Q: What does DFT-r2SCAN give for the (0001) face of B8O3Sc7 in P-3m1, trigonal?
A: The work function is 4.3 eV.

Task: estimate the DFT-r2SCAN result for the (0001) face of Ca3FeN3 in P63/m, hexagonal.
Answer: work function 2.8 eV

Q: What does r2SCAN+rVV10 give for the (0001) face of Ba3Cu2Pd2 in R-3m, rhombohedral?
A: The work function is 2.7 eV.

Q: What does DFT-r2SCAN give for the (101) face of Ag2Sn2Sr in I4/mmm, tetragonal?
A: The work function is 3.3 eV.

Task: estimate the DFT-r2SCAN result for the (11-20) surface of ZrTa3NbN6 in P6322.
Answer: work function 3.7 eV

Task: estimate the DFT-r2SCAN result for the (211) surface of L12 Pd3Sn in Pm-3m.
Answer: work function 4.6 eV

Task: estimate the DFT-r2SCAN result for the (112) face of Ga2Mg5Zn in I4/mcm, tetragonal.
Answer: work function 3.7 eV

Task: estimate the DFT-r2SCAN result for the (11-22) face of AlB2-type B2Mg.
Answer: work function 3.8 eV

Task: estimate the DFT-r2SCAN result for the (001) face of Ca2CoMnN2 in P42/mnm, tetragonal.
Answer: work function 2.8 eV

Q: What does DFT-r2SCAN give for the (001) surface of Hf4Si3AsTe4 in P-42m?
A: The work function is 4.7 eV.

Task: estimate the DFT-r2SCAN result for the (010) face of B24Ge7Sn in Cm, monoclinic.
Answer: work function 4.8 eV

Task: estimate the DFT-r2SCAN result for the (211) surface of Co3Ge4Si3 in Im-3m (no spin).
Answer: work function 4.6 eV

Task: estimate the DFT-r2SCAN result for the (100) surface of BaPd4Sb4 in Cmcm.
Answer: work function 4.1 eV

Q: What does DFT-r2SCAN give for the (10-10) surface of Co5Ir in P-62m?
A: The work function is 4.5 eV.

Task: estimate the DFT-r2SCAN result for the (116) face of NdNi2Sb2 in I4/mmm, tetragonal (nonmagnetic calculation).
Answer: work function 3.9 eV

Q: What does DFT-r2SCAN give for the (111) surface of LiInPb2 in P4/mmm?
A: The work function is 3.9 eV.